Computed values

| Compound | Space group | Theory | ΔHf [eV atom⁻¹] | observed |
|---|---|---|---|---|
| tin diselenide | R-3m | RPA@r2SCAN | -0.43 | SnSe2 (P-3m1): formation enthalpy = -124.7 kJ/mol (298 K) |
| InNbCN | P-6m2 | vdW-DF3-opt2 | 0.07 | - |